Calculated properties

Br1 S1 Sc1 in Pmmn, no. 59 by DFT (PBE) → calculated density 2.91 g/cm³, decomposition energy ΔEd (compound minus competing phases) -16 meV/atom, E_coh 4.72 eV/atom
ThIn3 in Pm-3m by r2SCAN meta-GGA → calculated density 9.08 g/cm³, decomposition energy ΔEd (compound minus competing phases) -127 meV/atom, E_coh 3.74 eV/atom, density of states at the Fermi energy 0.57 per eV per atom; vs experiment: density = 9.25 g/cm³ (L12, 298 K, X-ray powder diffraction)
Ge1 Hf1 O6 Sr2 in I4/m, no. 87 by r2SCAN meta-GGA → calculated density 7.06 g/cm³, decomposition energy ΔEd (compound minus competing phases) 7 meV/atom, E_coh 6.17 eV/atom
NaAuSn in Pnma by r2SCAN meta-GGA → calculated density 8.06 g/cm³, decomposition energy ΔEd (compound minus competing phases) -35 meV/atom, E_coh 2.96 eV/atom, density of states at the Fermi energy 0.23 per eV per atom
F4 Ga1 Li1 in Cmmm, no. 65 by r2SCAN meta-GGA → calculated density 4.06 g/cm³, decomposition energy ΔEd (compound minus competing phases) 8 meV/atom, E_coh 4.33 eV/atom
gallium orthotantalate in I4₁md, no. 109 by r2SCAN+rVV10 → calculated density 8.08 g/cm³, decomposition energy ΔEd (compound minus competing phases) 43 meV/atom, E_coh 6.50 eV/atom
Ca5IrGe2 in Fmmm by r2SCAN meta-GGA → calculated density 4.21 g/cm³, decomposition energy ΔEd (compound minus competing phases) 64 meV/atom, E_coh 3.75 eV/atom, density of states at the Fermi energy 0.27 per eV per atom
Rb2FeO3 in Cmcm by r2SCAN+U → calculated density 4.50 g/cm³, decomposition energy ΔEd (compound minus competing phases) 22 meV/atom